fluorinated m-HfO2(-111) at a coverage of 18.3 F atoms nm⁻², C atom (bonded to 2 H, C and Zn; C-C 1.53 Å, C-Zn 1.96 Å) of intact adsorbed ZnEt2, coverage 0.76 per nm²
functional: r2SCAN on r2SCAN+rVV10 geometries
remark: the surface is metastable, as it has a lower form; a bond of the surface opens
Bader charge on C in the ground state: -0.26 e
q_Bader(C) with the core hole (hole charge included): -1.12 e
core-hole-induced increase in the adsorbate's Bader electron count (overestimates CT): 0.13

vapor-phase conversion of Al(C2H5)(CH3)Cl and Zn(C2H5)2 into Al(C2H5)2Cl and Zn(C2H5)(CH3) by exchange of ligands
functional: transition-state theory with Eckart tunneling on ωB97M-V//ωB97X-D3(BJ)
remark: not checked against measurements; overstated, as the saddle lies below the reactants
log10 of the high-pressure-limit rate constant (cm³ molecule⁻¹ s⁻¹) at 100 °C: -9.8
log10 of the high-pressure-limit rate constant (cm³ molecule⁻¹ s⁻¹) at 200 °C: -10.6
log10 of the high-pressure-limit rate constant (cm³ molecule⁻¹ s⁻¹) at 300 °C: -11.5
log10 of the high-pressure-limit rate constant (cm³ molecule⁻¹ s⁻¹) at 400 °C: -12.1

F-43m GaP containing 7.7×10²⁰ cm⁻³ of S_P defects (3.12% of P sites), periodic array of neutral dopants, at the undoped r2SCAN lattice, no spin-orbit coupling
functional: LAK on r2SCAN geometries
remark: not checked against measurements
Fermi-surface band velocity as a fraction of the undoped band's, corrected for folding by the dopant superlattice: 0.98
unfolded-band spectral weight at kF: 82 %
contribution of sulfur orbitals to the band on the Fermi surface (FS): 3.7 %
fraction of the band on the replaced host atom prior to doping, at the Fermi surface: 1.2 %

α-cristobalite SiO2(101) with 4.9 F per nm², after adding 4.9 HF per nm², recoil ejection of HF from the surface, kick along the outward normal to the group HF as a whole, which has no covalent bonds to the surface and whose F lies 1.21 Å below the highest atom, 1.63 nm² cell at 0 K, one trajectory after a recoil of 1.106 eV
functional: r2SCAN molecular dynamics
remark: may be off, as the trajectory didn't conserve energy well
HF displacement along the outward normal at t = 16.3 fs: 0.530 Å
HF displacement along the outward normal at t = 32.8 fs: 1.04 Å
HF displacement along the outward normal at t = 49.3 fs: 1.52 Å
HF displacement along the outward normal at t = 68.8 fs: 2.01 Å
HF displacement along the outward normal at t = 92.8 fs: 2.53 Å
HF displacement along the outward normal at t = 119.8 fs: 3.00 Å

θ-aluminum oxide (C2/m, #12), N replacing O adjacent to Mg replacing Al, charge +1, spin 1/2, on the O site with 3 Al at a mean 1.83 Å and the Al site with 6 O at a mean 1.93 Å, about C1 symmetry, nucleus: O with 3 Al at 1.76 to 1.88 Å, 2.56 Å from the atom with the most spin
functional: PBEsol on HSE06 geometries
¹⁷O isotropic hyperfine coupling constant: -6.31 MHz
anisotropic ¹⁷O hyperfine coupling constant b (A∥ = a + 2b): -5.48 MHz
nuclear quadrupole coupling constant of ¹⁷O: 2.81 MHz
N↑ − N↓ in the atom's Voronoi cell: 0.033 electrons

added sulfur atom in amorphous Ti35Al15N50, in one cell, at the highest saddle of the easiest endless path, with nearby atoms Al 2.25, Al 2.33, Ti 2.34, Ti 2.58, Ti 2.79 Å away
functional: DFT (r2SCAN)
remark: a learned potential made the glass; no mode is imaginary here, as the unstable one also moves the host
vibration frequency of the softest of the three sulfur modes in a static host: 253 cm⁻¹
middle of the three S normal-mode frequencies in a rigid host: 307 cm⁻¹
vibration frequency of the stiffest of the three sulfur modes in a static host: 386 cm⁻¹

monoclinic ZrO2 (P21/c), Ta on Zr's site next to interstitial O, charge 0, spin 1/2, about C1 symmetry, nucleus: O with 2 O at 2.03 to 2.30 Å and 3 Zr at 2.11 to 2.38 Å, part of the defect and with the most spin
functional: r2SCAN on HSE06 geometries
remark: this charge is never the stable one
nuclear quadrupole coupling constant of ¹⁷O: -7.78 MHz
N↑ − N↓ in the atom's Voronoi cell: 0.563 electrons

gallium nitride, Fe replacing Ga adjacent to B replacing Ga, net spin 4 μB at charge +1 and 5 μB at charge 0
functional: DD-r2SCAN
remark: may be a broken-symmetry spin state
(+1/0) donor level above the valence band: 0.57 eV
(+1/0) donor level below the conduction band: 3.12 eV

Al3Hf (I4/mmm, #139), free-standing (112) slab, 1.41 nm thick,, D022 structure, 6 atomic layers
functional: PBEsol on rescaled r2SCAN geometries
density of states at the Fermi level: 0.440 states/(eV atom)

alpha-gallium(III) oxide (R-3c, #167), interstitial Au
functional: DD-RSH-CAM
remark: the guest may have taken a host atom's site; this charge state isn't settled
nearest-neighbour distance dNN of Au (neighbour: O), charge +5: 1.95 Å
nearest-neighbour distance dNN of Au (neighbour: O), charge +4: 1.98 Å
nearest-neighbour distance dNN of Au (neighbour: O), charge +3: 2.07 Å
nearest-neighbour distance dNN of Au (neighbour: O), charge +2: 2.06 Å

periodic bulk crystal of Y2O3 (Ia-3), etch reaction 1/2 Y2O3(s) + 3 HCl(g) + en(g) → YCl3(en)(g) + 1.5 H2O(g) (en = ethylenediamine)
functional: ωB97M-V//r2SCAN+rVV10
remark: only r2SCAN+rVV10 has a lab check's verdict
ΔE_rxn per atom removed (overall reaction): -1.15 eV

a 3-atom Zn cluster on 4H-SiC(0001), with one H on each top Si atom, unreacted with the surface
functional: r2SCAN+rVV10
remark: this method missed its lab check; the heaped form may be barely stable, or a saddle
energy of the heaped or upright form relative to the flat-lying form: 0.22 eV